crystal & case & method & remark & result \\
\hline
threefold-coordinated Si with back bonds to one Ge, one O and one Si near the interface of HfO$_2$/SiO$_2$ on Si-strained Si$_{0.5}$Ge$_{0.5}$(001) & 0.4 Å into the Si0.5Ge0.5 from interface 4, the lower (001) face of Si0.5Ge0.5 against SiO2, total charge 0, reaction: Si• + H2 → Si-H + H & LC-ωPBE + transition-state theory with a kT/h prefactor & one path at one site in one model; the released atom ends up bonded, not free; the same calculation in HSE06 missed its lab check & order of magnitude, log10(k/s⁻¹), of the forward rate with zero-point vibrational energy correction at 125 °C 2.4; order of magnitude, log10(k/s⁻¹), of the forward rate with zero-point vibrational energy correction at 400 °C 6.9 \\
SiO2 on Si0.75Ge0.25(001) strained to Si & Si dangling bond (backed by two Si and one Ge, a model of the Pb1 centre) near the interface, 1.0 Å into the Si0.75Ge0.25 from interface 1, total charge 0, reaction: Si-H + H′2 → Si-H′ + HH′ & HISS + transition-state theory with a kT/h prefactor & one path at one site in one model; the same calculation in HSE06 missed its lab check & order of magnitude, log10(k/s⁻¹), of the forward rate with zero-point vibrational energy correction at 125 °C -22.4; order of magnitude, log10(k/s⁻¹), of the forward rate with zero-point vibrational energy correction at 400 °C -7.7; base-10 logarithm of the reverse rate constant (s⁻¹) including zero-point energy at 125 °C -24.5; base-10 logarithm of the reverse rate constant (s⁻¹) including zero-point energy at 400 °C -9.0 \\
Si DB with three O nearest neighbours near the Si(001)/SiO$_2$ interface (model #2) & 2.6 Å into the amorphous SiO2 from interface 1, total charge 0, reaction: Si• + NH3 → Si-NH2 + H & HISS + transition-state theory with a kT/h prefactor & one path at one site in one model; the released atom ends up bonded, not free; an end point may not be fully relaxed; a higher saddle may be missing; more than one step, with one saddle converged; not checked against measurements & order of magnitude, log10(k/s⁻¹), of the forward rate with zero-point vibrational energy correction at 125 °C 6.9; order of magnitude, log10(k/s⁻¹), of the forward rate with zero-point vibrational energy correction at 400 °C 9.6 \\
AsGaIn≡As• defect near the interface of Al$_2$O$_3$ on As-ended In$_{0.5}$Ga$_{0.5}$As(001) & 1.3 Å into the In0.5Ga0.5As from interface 1, the upper As-terminated (001) face of In0.5Ga0.5As against Al2O3, total charge +1, reaction: As-H + H in a bond of the channel → bare As + H2 & r2SCAN + transition-state theory with a kT/h prefactor & one path at one site in one model; the bonds that change differ from those named; the reactants have a lower arrangement; a lower spin state wasn't relaxed; not checked against measurements & order of magnitude, log10(k/s⁻¹), of the forward rate with zero-point vibrational energy correction at 125 °C -5.9; order of magnitude, log10(k/s⁻¹), of the forward rate with zero-point vibrational energy correction at 400 °C 2.0 \\
non-defect Ga-O bond near the interface of a-InGaZnO$_4$ covered by a-HfO$_2$ & 1.4 Å into the amorphous InGaZnO4 from interface 1, total charge 0, reaction: among the atoms of Ga-O + HF, a step that breaks Ga-O, In-O, In-O, In-O, In-F, In-O, In-O, Zn-O, Zn-O, O-Hf, O-Hf and Hf-O and forms Ga-F, Ga-O, Ga-O, Ga-O, In-O, In-O, In-O, In-O, Zn-O, O-Hf, Hf-O, Hf-O and Hf-H & HSE06 + transition-state theory with a kT/h prefactor & one path at one site in one model; a more direct path may be much lower; may include a change elsewhere in the stack; not checked against measurements & order of magnitude, log10(k/s⁻¹), of the forward rate with zero-point vibrational energy correction at 125 °C -3.1; order of magnitude, log10(k/s⁻¹), of the forward rate with zero-point vibrational energy correction at 400 °C 3.7; base-10 logarithm of the reverse rate constant (s⁻¹) including zero-point energy at 125 °C 11.0; base-10 logarithm of the reverse rate constant (s⁻¹) including zero-point energy at 400 °C 12.0 \\
V_O near the a-HfO$_2$/a-SiO$_2$ interface & 0.3 Å into the amorphous HfO2 from interface 1, total charge 0, reaction: the O vacancy + H2 → 2 H on its cations & RPBE + transition-state theory with a kT/h prefactor & one path at one site in one model; the H2 is bound to the site; the reactants have a lower arrangement; not checked against measurements & order of magnitude, log10(k/s⁻¹), of the forward rate with zero-point vibrational energy correction at 125 °C 11.0; order of magnitude, log10(k/s⁻¹), of the forward rate with zero-point vibrational energy correction at 400 °C 12.0 \\
non-defect In-O bond near the interface of a-InGaZn$_4$O$_7$ covered by a-Al$_2$O$_3$ & 2.0 Å into the amorphous InGaZn4O7 from interface 2, total charge 0, reaction: In-O + H2 → In-H + H-O & r2SCAN+rVV10 + transition-state theory with a kT/h prefactor & one path at one site in one model; not checked against measurements & order of magnitude, log10(k/s⁻¹), of the forward rate with zero-point vibrational energy correction at 125 °C 2.9; order of magnitude, log10(k/s⁻¹), of the forward rate with zero-point vibrational energy correction at 400 °C 7.2; base-10 logarithm of the reverse rate constant (s⁻¹) including zero-point energy at 125 °C 8.2; base-10 logarithm of the reverse rate constant (s⁻¹) including zero-point energy at 400 °C 10.4 \\
a regular Zn-O bond near the interface of amorphous Al2O3 on amorphous InGa3Zn2O8 & 0.5 Å into the amorphous InGa3Zn2O8 from interface 2, total charge 0, reaction: among the atoms of Zn-O + H2O, a step that breaks O-Al, Al-O and O-H and forms In-O, O-Al and O-H & r2SCAN+rVV10 + transition-state theory with a kT/h prefactor & one path at one site in one model; a more direct path may be much lower; not checked against measurements & order of magnitude, log10(k/s⁻¹), of the forward rate with zero-point vibrational energy correction at 125 °C 7.3; order of magnitude, log10(k/s⁻¹), of the forward rate with zero-point vibrational energy correction at 400 °C 9.8; base-10 logarithm of the reverse rate constant (s⁻¹) including zero-point energy at 125 °C 10.2; base-10 logarithm of the reverse rate constant (s⁻¹) including zero-point energy at 400 °C 11.5 \\
non-defect Zn-O bond near the interface of a-InGaZnO$_4$ covered by a-SiO$_2$ & 0.6 Å into the amorphous SiO2 from interface 1, total charge 0, reaction: Zn-O + HF → Zn-F + H-O & HISS + transition-state theory with a kT/h prefactor & one path at one site in one model; an end point may not be fully relaxed; not checked against measurements & order of magnitude, log10(k/s⁻¹), of the forward rate with zero-point vibrational energy correction at 125 °C -2.7; order of magnitude, log10(k/s⁻¹), of the forward rate with zero-point vibrational energy correction at 400 °C 3.9 \\
Ge dangling bond back-bonded to three Ge atoms near the GeO$_2$/Ge(001) interface & 1.5 Å into the Ge from interface 2, total charge +1, reaction: Ge-H → bare Ge + H in a nearby bond & r2SCAN + transition-state theory with a kT/h prefactor & one path at one site in one model; a carrier stays in the bands, so the reacting atoms have another charge; not checked against measurements & order of magnitude, log10(k/s⁻¹), of the forward rate with zero-point vibrational energy correction at 125 °C -11.2; order of magnitude, log10(k/s⁻¹), of the forward rate with zero-point vibrational energy correction at 400 °C -1.1; base-10 logarithm of the reverse rate constant (s⁻¹) including zero-point energy at 125 °C 5.6; base-10 logarithm of the reverse rate constant (s⁻¹) including zero-point energy at 400 °C 8.8 \\
As dangling bond (back-bonded to two Ga) near the Al$_2$O$_3$/As-terminated GaAs(001) interface & 0.7 Å into the GaAs from interface 1, the upper As-terminated (001) face of GaAs against Al2O3, total charge 0, reaction: among the atoms of As• + HF, a step that breaks As-As, O-Al and F-H and forms As-H, As-As and Al-F & LC-ωPBE + transition-state theory with a kT/h prefactor & one path at one site in one model; a more direct path may be much lower; an end point may not be fully relaxed; may include a change elsewhere in the stack; not checked against measurements & order of magnitude, log10(k/s⁻¹), of the forward rate with zero-point vibrational energy correction at 125 °C 4.8; order of magnitude, log10(k/s⁻¹), of the forward rate with zero-point vibrational energy correction at 400 °C 8.4 \\
a Si dangling bond (backed by three N) near the interface of Si3N4 on the polar faces of GaN & 1.0 Å into the amorphous Si3N4 from interface 2, the N face, (000-1), of GaN against Si3N4, total charge 0, reaction: Si-H + H2O → Si-OH + H2 & HISS + transition-state theory with a kT/h prefactor & one path at one site in one model; not checked against measurements & order of magnitude, log10(k/s⁻¹), of the forward rate with zero-point vibrational energy correction at 125 °C -10.7; order of magnitude, log10(k/s⁻¹), of the forward rate with zero-point vibrational energy correction at 400 °C -0.8; base-10 logarithm of the reverse rate constant (s⁻¹) including zero-point energy at 125 °C -7.8; base-10 logarithm of the reverse rate constant (s⁻¹) including zero-point energy at 400 °C 0.9 \\